Compound, Space group, Theory, Result
K2NiF4-type Ba2ZrO4, -, r2SCAN0, calculated minimum direct energy gap 5.97 eV; ρ_calc 6.10 g/cm3; formation energy with respect to competing phases -10 meV/atom
DyPSe4, "P-1, #2", HSE06, formation energy per atom -0.98 eV atom⁻¹
intermetallic Zr2Ni2In, "P4/mbm, #127", r2SCAN, root-mean-square Fermi speed ⟨v_F²⟩^(1/2) 3.71 10⁵ m/s; unscreened plasma frequency along a 2.37 eV; Drude plasma frequency for E ∥ b 2.37 eV; plasma frequency for light polarized along c 4.98 eV
MnFe6Co2, C2/m, r2SCAN, ρ_calc 7.99 g/cm3; formation energy with respect to competing phases 82 meV/atom; cohesive energy Ec 4.56 eV atom⁻¹; D(EF) 0.64 per eV per atom